{"formula": "orthorhombic VW", "sg": "Cmmm, orthorhombic", "xc": "PBEsol", "DOS within ~0.2 eV of EF [states/eV per atom]": 0.894, "mean magnitude of the group velocity on the Fermi surface [10⁵ m/s]": 5.034}
{"formula": "cubic RhGaSb", "sg": "F-43m, cubic", "xc": "PBEsol", "DOS within ~0.2 eV of EF [states/eV per atom]": 0.408, "mean magnitude of the group velocity on the Fermi surface [10⁵ m/s]": 7.487}
{"formula": "CaPdAuGa2", "case": "(100) film, thickness ≈ 8 Å, indices referred to the ordered cell, Cd substituted for the outermost Au", "xc": "HSEsol", "DOS within ~0.2 eV of EF [states/eV per atom]": 0.424}
{"formula": "monoclinic Hf2CoAu", "sg": "P2_1/m, monoclinic", "xc": "LDA", "DOS within ~0.2 eV of EF [states/eV per atom]": 0.584}
{"formula": "tetragonal Hf2RuSi2", "sg": "P4/mbm, tetragonal", "xc": "HSE12s", "DOS within ~0.2 eV of EF [states/eV per atom]": 0.266}
{"formula": "tetragonal LaYBi", "sg": "I4/mmm, tetragonal", "case": "(100)-oriented surface, d_slab = 8.9 Å", "xc": "vdW-DF-cx", "DOS within ~0.2 eV of EF [states/eV per atom]": 1.270}
{"formula": "rhombohedral Au3SnBi3", "sg": "R-3, rhombohedral", "case": "(0001)-oriented surface, d_slab = 11.3 Å", "xc": "PBEsol+D3(BJ)", "remark": "doubtful", "DOS within ~0.2 eV of EF [states/eV per atom]": 0.503}
{"formula": "tetragonal IrPt8", "sg": "I4/mmm, tetragonal", "case": "(110)-oriented surface, d_slab = 17.6 Å", "xc": "r²SCAN+SOC", "DOS within ~0.2 eV of EF [states/eV per atom]": 1.521}
{"formula": "LaNi2BiSb", "sg": "P4/nmm", "case": "(100) surface, 9.1 Å film", "xc": "PBEsol", "DOS within ~0.2 eV of EF [states/eV per atom]": 0.641}
{"formula": "tetragonal SrMgTiPt2", "sg": "I-4m2, tetragonal", "xc": "HSE06", "DOS within ~0.2 eV of EF [states/eV per atom]": 0.569}
{"formula": "hexagonal Mg3Y3Cu2Ga", "sg": "P-62m, hexagonal", "case": "(10-10)-oriented surface, d_slab = 19.3 Å", "xc": "HSE06", "DOS within ~0.2 eV of EF [states/eV per atom]": 0.517}
{"formula": "trigonal TaCo2NiSi5", "sg": "P3m1, trigonal", "case": "(11-20)-oriented surface, d_slab = 3.8 Å", "xc": "PBEsol", "remark": "doubtful", "DOS within ~0.2 eV of EF [states/eV per atom]": 0.487}
{"formula": "rhombohedral BaHfP2", "sg": "R-3m, rhombohedral", "case": "(11-20)-oriented surface, d_slab = 9.7 Å", "xc": "LDA", "DOS within ~0.2 eV of EF [states/eV per atom]": 0.273}
{"formula": "tetragonal SrAg2Al2", "sg": "P4/nmm, tetragonal", "case": "(110)-oriented surface, d_slab = 8.8 Å", "xc": "r2SCAN", "DOS within ~0.2 eV of EF [states/eV per atom]": 0.501}
{"formula": "tetragonal La2Cu2Ga", "sg": "P4/mbm, tetragonal", "case": "(101)-oriented surface, d_slab = 3.5 Å", "xc": "PBEsol", "DOS within ~0.2 eV of EF [states/eV per atom]": 0.983}
{"formula": "tetragonal Y3AgZn2", "sg": "P4/mmm, tetragonal", "case": "(110)-oriented surface, d_slab = 10.0 Å", "xc": "HSE06", "DOS within ~0.2 eV of EF [states/eV per atom]": 0.704}
{"formula": "monoclinic Nb2Ti3C5", "sg": "C2/m, monoclinic", "case": "(100)-oriented surface, d_slab = 13.3 Å", "xc": "r2SCAN", "DOS within ~0.2 eV of EF [states/eV per atom]": 0.299}
{"formula": "monoclinic W2Ga2Al7", "sg": "C2/m, monoclinic", "case": "(010)-oriented surface, d_slab = 4.1 Å", "xc": "r2SCAN", "DOS within ~0.2 eV of EF [states/eV per atom]": 0.825}
{"formula": "hexagonal Mg2FeGa3", "sg": "P6_3/mmc, hexagonal", "case": "(10-10)-oriented surface, d_slab = 13.5 Å", "xc": "r2SCAN", "DOS within ~0.2 eV of EF [states/eV per atom]": 0.352, "maximum atom-resolved spin moment [μB]": 2.678}
{"formula": "cubic Au3Cu", "sg": "Pm-3m, cubic", "xc": "WC", "remark": "doubtful", "DOS within ~0.2 eV of EF [states/eV per atom]": 0.248}
{"formula": "tetragonal Ag9Cu", "sg": "P4/m, tetragonal", "case": "(110)-oriented surface, d_slab = 18.0 Å", "xc": "r2SCAN", "remark": "doubtful", "DOS within ~0.2 eV of EF [states/eV per atom]": 0.267}
{"formula": "Sc2ZrN3", "case": "(001) film, slab thickness ca. 10 Å, Miller indices {110} in the underlying cubic lattice, In substitution at the outermost Sc positions", "xc": "TM", "DOS within ~0.2 eV of EF [states/eV per atom]": 0.229}
{"formula": "cubic NbW2Mo", "sg": "F-43m, cubic", "case": "(110)-oriented surface, d_slab = 11.2 Å", "xc": "WC", "remark": "doubtful", "DOS within ~0.2 eV of EF [states/eV per atom]": 0.676}
{"formula": "WCo", "sg": "R-3m", "xc": "r²SCAN+rVV10", "DOS within ~0.2 eV of EF [states/eV per atom]": 0.765, "mean magnitude of the group velocity on the Fermi surface [10⁵ m/s]": 4.907, "DOS spin polarization near EF [%]": -8.89, "maximum atom-resolved spin moment [μB]": 1.679}